Simulation summary

| compound | symmetry | case | theory | result |
|---|---|---|---|---|
| ordered Mg$_{0.5}$Zn$_{0.5}$O | R3m | (0001) biaxial strain, ε = +2.4% | r2SCAN+D3(BJ)-ATM | static permittivity 7.4 |
| Mn$_2$Fe$_3$Ni$_5$ | P2/m | (001) biaxial strain, ε = -3% | DFT (PBE) | net moment 1.51 μB per atom |